Compound; Case; Functional; Remark; Length of the shortest hafnium–oxygen bond [Å]; Largest bonded Hf–O distance [Å]; Hf–O bond length to the adsorbate [Å]
(-111)-oriented monoclinic HfO2 after surface hydroxylation (2.3 × 10¹⁴ terminal and 2.3 × 10¹⁴ bridging OH groups/cm²); "surface Hf atom (bonded to 6 O, and to O of the adsorbate; 1.8 Å below the adsorbate-free surface's top heavy atom) beside the adsorbed product of the step O-H* + O-Hf(OMe)3* → (O)2Hf(OMe)2* + MeOH (earlier: Hf(OMe)4 monomer binds at O-H and loses OMe as MeOH), coverage 0.76 per nm²"; r2SCAN+rVV10; the product may have lower forms; 2.07; 2.35; 2.17